{"compound": "O-doped wurtzite Al0.75Sc0.25N with O on 6.25% of anion sites and charge-compensating vacancies on 2.08% of cation sites", "system": "(0001) film at 0% biaxial strain, one quasi-random Al35Sc12N45O3 cell", "method": "DFT (r2SCAN)", "remark": "not checked against measurements", "piezoelectrically stiffened longitudinal sound velocity along the c axis [km/s]": 9.37}
{"compound": "Si,C-codoped wurtzite Al0.67Sc0.33N with 2.08% of the cation sites occupied by Si and 2.08% of the anion sites by C", "system": "stress-free, one quasi-random Al31Sc16SiCN47 cell", "method": "DFT (PBEsol)", "piezoelectrically stiffened longitudinal sound velocity along the c axis [km/s]": 8.49}
{"compound": "wurtzite Al0.67Sc0.33N with Ga on 8.33% of the cation sites", "system": "(0001) film at +2% biaxial strain, one quasi-random Al28Sc16Ga4N48 cell", "method": "r2SCAN+rVV10", "remark": "not checked against measurements", "piezoelectrically stiffened longitudinal sound velocity along the c axis [km/s]": 8.26}
{"compound": "wurtzite Al0.67Sc0.33N alloyed with La at 2.08% of the cation sites", "system": "stress-free, one quasi-random Al31Sc16LaN48 cell", "method": "r2SCAN+rVV10", "piezoelectrically stiffened longitudinal sound velocity along the c axis [km/s]": 8.68}
{"compound": "(Ca, Si)-codoped w-Al0.75Sc0.25N with Ca on 2.08% and Si on 2.08% of cation sites", "system": "stress-free, one quasi-random Al34Sc12SiCaN48 cell", "method": "DFT (LDA)", "piezoelectrically stiffened longitudinal sound velocity along the c axis [km/s]": 9.10}
{"compound": "wurtzite Al0.75Sc0.25N with O on 12.5% of the anion sites and compensating vacancies on 4.17% of the cation sites", "system": "stress-free, one quasi-random Al34Sc12N42O6 cell", "method": "DFT (LDA)", "piezoelectrically stiffened longitudinal sound velocity along the c axis [km/s]": 8.87}
{"compound": "wurtzite GaN alloyed with Y at 16.7% of the cation sites", "system": "stress-free, one quasi-random Ga40Y8N48 cell", "method": "r2SCAN+rVV10", "remark": "not checked against measurements", "piezoelectrically stiffened longitudinal sound velocity along the c axis [km/s]": 7.14}
{"compound": "wurtzite AlN with Mg on 8.33% of the cation sites and Si on 8.33% of the cation sites", "system": "(0001) film at +2% biaxial strain, one quasi-random Al40Mg4Si4N48 cell", "method": "r2SCAN+rVV10", "remark": "not checked against measurements", "piezoelectrically stiffened longitudinal sound velocity along the c axis [km/s]": 10.47}